DFT (r2SCAN) predicts that Bi_Y (next to 1 C, 2 P and 3 S) in C1 P3 S4 Y8 in No. 166 (1 in 16) has a near-Fermi-level density of states (DOS, window half-width ≈ 0.4 eV) of 0.271 states/eV per atom. TM predicts that Al1 Pt3 in No. 127 has a near-Fermi-level density of states (DOS, window half-width ≈ 0.4 eV) of 0.535 states/eV per atom. DFT (LDA) gives Ir7 Si6 Ti4 in No. 229 a near-Fermi-level density of states (DOS, window half-width ≈ 0.4 eV) of 0.709 states/eV per atom. DFT (r2SCAN) predicts that In3 O2 Sr9 in No. 164 has a near-Fermi-level density of states (DOS, window half-width ≈ 0.4 eV) of 0.771 states/eV per atom. mBEEF gives v_Ti× (next to 3 C and 3 O) in C3 O1 Ti4 in No. 166 (32-atom cell) a near-Fermi-level density of states (DOS, window half-width ≈ 0.4 eV) of 0.201 states/eV per atom. hybrid DFT (HSE06) predicts that Re substituting for Sn (6-fold site) in Pt2Sn3 in P63/mmc (16.7% Re) has a near-Fermi-level density of states (DOS, window half-width ≈ 0.4 eV) of 0.249 states/eV per atom, a degree of spin polarisation around E_F of 23.44 %, a net spin magnetic moment per cell of 1.84 μ_B and a max. atomic spin moment m_s of 2.003 μ_B. DFT (LDA) gives Ga1 Pt1 Sc1 in No. 62 a near-Fermi-level density of states (DOS, window half-width ≈ 0.4 eV) of 0.507 states/eV per atom. DFT (r2SCAN) gives P_Pd× in Ba8 P1 Pd3 in No. 166 (24-atom cell) a near-Fermi-level density of states (DOS, window half-width ≈ 0.4 eV) of 0.738 states/eV per atom. hybrid DFT (HSE06) gives v_Nb× in ordered Ta0.5Nb0.5W3 in No. 65 (32-atom cell) a near-Fermi-level density of states (DOS, window half-width ≈ 0.4 eV) of 0.412 states/eV per atom. mBEEF predicts that a neutral Mg vacancy (8-fold site) in Mg3ZrPd4 in P4/mmm (32-atom cell) has a near-Fermi-level density of states (DOS, window half-width ≈ 0.4 eV) of 0.478 states/eV per atom. MVS gives purple plague (gold dialuminide) (remark: doubtful) a near-Fermi-level density of states (DOS, window half-width ≈ 0.4 eV) of 0.318 states/eV per atom. DFT (r2SCAN) gives Au2 In6 Sn1 in No. 164 (remark: doubtful) a near-Fermi-level density of states (DOS, window half-width ≈ 0.4 eV) of 0.301 states/eV per atom. SCAN predicts that MoAs in P-6m2 has a near-Fermi-level density of states (DOS, window half-width ≈ 0.4 eV) of 0.431 states/eV per atom. r²SCAN+rVV10 gives Va_W× (next to 6 Te) in ordered WVS2.5Te1.5 in No. 156 (36-atom cell) a near-Fermi-level density of states (DOS, window half-width ≈ 0.4 eV) of 0.359 states/eV per atom, a degree of spin polarisation around E_F of 7.10 %, a net spin magnetic moment per cell of 6.128 μ_B and a max. atomic spin moment m_s of 1.221 μ_B. DFT (PBEsol) predicts that Pb substituting for Bi in Sr4BiP2 in I-42d (1 in 4) has a near-Fermi-level density of states (DOS, window half-width ≈ 0.4 eV) of 0.614 states/eV per atom. r²SCAN+SOC gives Hf1 N3 Nb1 Zr1 in No. 187 a near-Fermi-level density of states (DOS, window half-width ≈ 0.4 eV) of 0.226 states/eV per atom. DFT (LDA) gives F_B (site 2 of 6) in B20 Na3 in No. 10 (1 in 40) a near-Fermi-level density of states (DOS, window half-width ≈ 0.4 eV) of 0.086 states/eV per atom. r²SCAN+D3(BJ) gives Ga_In (site 3 of 5) in Al1 As1 In5 N5 in No. 1 (1 in 10) a near-Fermi-level density of states (DOS, window half-width ≈ 0.4 eV) of 0.063 states/eV per atom. DFT (PBEsol) predicts that Sc_Ti (7-fold site) in Se4 Ti5 in No. 87 (1 in 15) has a near-Fermi-level density of states (DOS, window half-width ≈ 0.4 eV) of 0.768 states/eV per atom. hybrid DFT (HSE06) gives Mo5 Ti2 V1 in No. 139 a near-Fermi-level density of states (DOS, window half-width ≈ 0.4 eV) of 0.871 states/eV per atom. r²SCAN-L predicts that a neutral H interstitial in Pd2AuIn in P4/mmm (32-atom cell) has a near-Fermi-level density of states (DOS, window half-width ≈ 0.4 eV) of 0.213 states/eV per atom. DFT (r2SCAN) predicts that Ti_Rh× (site 1 of 2) in Al2 Cu1 Fe1 Rh2 Ti2 in No. 115 (32-atom cell) has a near-Fermi-level density of states (DOS, window half-width ≈ 0.4 eV) of 0.435 states/eV per atom, a degree of spin polarisation around E_F of -11.96 %, a net spin magnetic moment per cell of 3.165 μ_B and a max. atomic spin moment m_s of 1.347 μ_B. DFT (PBEsol) predicts that Pt_In× in Cu1 In1 Pt6 in No. 123 (32-atom cell) (remark: doubtful: the average over energy may be far from the value at the Fermi level itself, and can even change the other way) has a near-Fermi-level density of states (DOS, window half-width ≈ 0.4 eV) of 0.879 states/eV per atom. r²SCAN+SOC gives Hf3 N7 Ti1 Zr3 in No. 107 a near-Fermi-level density of states (DOS, window half-width ≈ 0.4 eV) of 0.336 states/eV per atom. HSE12s predicts that Na_Ta in C15 TaV2 (1 in 8) (remark: doubtful) has a near-Fermi-level density of states (DOS, window half-width ≈ 0.4 eV) of 0.731 states/eV per atom. DFT (r2SCAN) predicts that Ir2 La1 Si2 in No. 129 has a near-Fermi-level density of states (DOS, window half-width ≈ 0.4 eV) of 0.509 states/eV per atom. optB88-vdW predicts that B1 Se4 Y5 in No. 87 has a near-Fermi-level density of states (DOS, window half-width ≈ 0.4 eV) of 0.346 states/eV per atom. HISS gives Mo_Nb× in As3 Mo1 Nb1 in No. 12 (30-atom cell) a near-Fermi-level density of states (DOS, window half-width ≈ 0.4 eV) of 0.344 states/eV per atom. DFT (r2SCAN) gives Sn_In in Cu5 In1 in No. 189 (1 in 6) a near-Fermi-level density of states (DOS, window half-width ≈ 0.4 eV) of 0.289 states/eV per atom. SCAN+rVV10 gives v_Si× in Al4 Pt1 Si1 in No. 123 (24-atom cell) a near-Fermi-level density of states (DOS, window half-width ≈ 0.4 eV) of 0.288 states/eV per atom. DFT (PBEsol) gives Sn_Fe in L21 FeCo2Ga (1 in 8) a near-Fermi-level density of states (DOS, window half-width ≈ 0.4 eV) of 0.487 states/eV per atom, a degree of spin polarisation around E_F of -3.28 %, a net spin magnetic moment per cell of 36.06 μ_B and a max. atomic spin moment m_s of 2.798 μ_B. DFT (PBEsol) gives a neutral Hf interstitial in Hf6Ir5Rh in P-1 (24-atom cell) a near-Fermi-level density of states (DOS, window half-width ≈ 0.4 eV) of 0.517 states/eV per atom.